Q: What does PBE+U give for tetragonal calcium gallium selenide (CaGa2Se4) (#82)?
A: The electron effective mass is 0.24 m_e.

Q: What does PBEsol give for monoclinic magnesium zinc oxide (Mg5ZnO6) (#12) (uniaxial [100] strain of -2.4%)?
A: The electron effective mass is 0.33 m_e.

Q: What does PBE give for Al4Se3S (P3m1)?
A: The electron effective mass is 0.48 m_e.

Q: What does PBE+D3(BJ) give for Zn8S5Se3 (P3m1)?
A: The electron effective mass is 0.15 m_e.

Task: estimate the r2SCAN result for orthorhombic ordered Ge0.5Sn0.25Si0.25O2 (#47) (keeping the Hf2SnSiO8 lattice).
Answer: electron effective mass 0.16 m_e

Q: What does PBEsol give for rhombohedral sodium hafnium chloride (Na2Hf3Cl8) (#160)?
A: The electron effective mass is 0.90 m_e.

Q: What does PBE give for hexagonal Cs2TiGe3O9 (#176)?
A: The electron effective mass is 0.90 m_e.

Task: estimate the PBE result for YLuO3 (R32) (-2% biaxial strain in the (11-20) plane).
Answer: electron effective mass 0.44 m_e

Q: What does PBEsol give for KNaSeO4 (P-3m1)?
A: The electron effective mass is 0.53 m_e.

Task: estimate the r2SCAN result for tetragonal barium strontium zirconium oxide (BaSr2Zr3O9) (#123).
Answer: electron effective mass 0.52 m_e

Task: estimate the PBEsol result for cubic perovskite CaHfO3 (Pm-3m).
Answer: electron effective mass 0.49 m_e

Q: What does rev-vdW-DF2 give for monoclinic ordered W0.25Mo0.75SSe (#6) ((001) biaxial strain, ε = -2%) (remark: doubtful)?
A: The electron effective mass is 0.51 m_e.

Task: estimate the PBEsol result for rhombohedral ordered Mg0.5Zn0.5SnO3 (#146) ((0001) biaxial strain, ε = +0.75%).
Answer: electron effective mass 0.23 m_e

Q: What does PBE give for monoclinic K2Na2H4SeS3 (#8)?
A: The electron effective mass is 0.36 m_e.

Task: estimate the LAK result for rhombohedral barium magnesium selenide (BaMgSe2) (#166).
Answer: electron effective mass 0.45 m_e

Task: estimate the LDA+U result for orthorhombic barium tin titanium oxide (Ba3SnTi2O9) (#65) (remark: doubtful).
Answer: electron effective mass 1.40 m_e